Computed values

r²SCAN predicts that Ti<sub>2</sub>Ge<sub>3</sub> (Cmce, orthorhombic) has a total magnetic moment per atom of 0.0 Bohr magnetons per atom.
r²SCAN gives BaSiF6 (R-3m) an incompressibility of 62 GPa.
r²SCAN predicts that Ag2Cu2O3 (I41/amd) has a total magnetic moment per atom of 0.0 Bohr magnetons per atom.
r²SCAN gives InLa<sub>2</sub>N (Cmcm, orthorhombic) a total magnetic moment per atom of 0.0 Bohr magnetons per atom.
r²SCAN gives RuInO<sub>4</sub> (P2/c, monoclinic) a V/N of 12 Å³ per atom.
HISS predicts that ordered Sr<sub>0.5</sub>Ca<sub>0.5</sub>O<sub>2</sub> (C2, monoclinic) has a calculated electronic band gap at the HISS level of 6.19 eV and a calculated excess of the smallest direct bandgap over the fundamental bandgap at the HISS level of 0.54 eV.
HSE predicts that SrRbBr<sub>3</sub> (Cmcm, orthorhombic) has a calculated E<sub>gap</sub> of 5.7 eV.
PBEsol+DMFT at 600 K with a fixed double counting, paramagnetic gives Co2VSi (Fm-3m) a band gap of the paramagnetic state from DMFT of 0.0 eV, a m*/m<sub>DFT</sub> from DMFT of 1.87, a Sommerfeld coefficient γ per formula unit from DMFT of 39.5 mJ/(mol K²), a largest DMFT instantaneous on-site magnetic moment (z component) of 1.84 Bohr magnetons and a largest dynamically screened local magnetic moment along a single axis in the paramagnetic phase (DMFT) of 0.55 Bohr magnetons.
HSE gives CsTaB2O6 (Pmn21) a calculated E<sub>gap</sub> of 5.1 eV.
r²SCAN predicts that MnCs<sub>2</sub>S<sub>2</sub> (Ibam, orthorhombic) has a maximum local magnetic moment of 4.11 Bohr magnetons, a magnetization of 0.00 T and a FM stabilisation energy against the most favourable competing order of -149 meV per magnetic atom.
a photovoltaic cell's simulation (drift-diffusion, with HSE06's gap and AMSET on r²SCAN's bands) gives K<sub>2</sub>SiAs<sub>2</sub> (Ibam, orthorhombic) a power conversion efficiency under lamp illumination of 6.37 %, a FF (lamp illumination) of 73 %, a J<sub>sc</sub>/P<sub>in</sub> under the lamp of 130 mA/W and an open-circuit photovoltage under lamp light of 0.67 V.
r²SCAN+U predicts that MnMgF<sub>5</sub> (C2/c, monoclinic) has a ρ of 3.40 g/cm3 and a decomposition energy (negative if stable) of 98 meV/atom.
r²SCAN gives Ti3Ir3Al2 (R3m) a rigidity modulus of 117 GPa and a Young's modulus E of 296 GPa.
r²SCAN+rVV10 gives TiBi<sub>2</sub>O<sub>5</sub> (Cmc2<sub>1</sub>, orthorhombic) a total magnetic moment per atom of 0.0 Bohr magnetons per atom.
the RPA on formation and cohesion (on r²SCAN's orbitals) gives Ni<sub>2</sub>CoTa (Amm2, orthorhombic) a cohesive energy E<sub>coh</sub> from ACFDT-RPA of 5.45 eV/atom.
r²SCAN+rVV10 gives the (101) ordered AuI<sub>1.5</sub>Cl<sub>0.5</sub> surface (P-1, triclinic) a surface energy σ of 0.2 J m⁻².
r²SCAN predicts that MnTi<sub>3</sub>B<sub>4</sub> (Pmmm, orthorhombic) has an incompressibility of 219 GPa.
r²SCAN gives Sr<sub>4</sub>H<sub>7</sub> (P-43m, cubic) a formation energy per atom of -0.6 eV/atom.
r²SCAN+rVV10 predicts that ordered TlTe<sub>0.5</sub>S<sub>1.5</sub> (Pnma, orthorhombic) has an incompressibility of 24 GPa.
r²SCAN+rVV10 gives CrNb4S8 (P63/mmc) a ρ of 4.91 g/cm3, a decomposition energy (negative if stable) of -20 meV/atom, a cohesive energy of the solid of 5.60 eV/atom and an electronic density of states at the Fermi level N(E<sub>F</sub>) of 0.25 per eV per atom.
r²SCAN+rVV10 gives ZnHgSeS (R3m, rhombohedral) a ρ of 6.55 g/cm3, a decomposition energy (negative if stable) of 84 meV/atom and a cohesive energy of the solid of 2.58 eV/atom.
r²SCAN gives the (100) ordered Hf<sub>2.5</sub>Zr<sub>0.5</sub>C<sub>2</sub> surface (C2/m, monoclinic) a WF of 3.2 eV.
HSE gives Cu2CdSiS4 (Pmn21) a calculated smallest direct gap of 2.38 eV. As measured, it has a band gap of 2.45 eV (orthorhombic).
r²SCAN+U predicts that Li<sub>3</sub>FeB<sub>2</sub>O<sub>6</sub> (P2<sub>1</sub>/c, monoclinic) has a V/N of 9 Å³ per atom.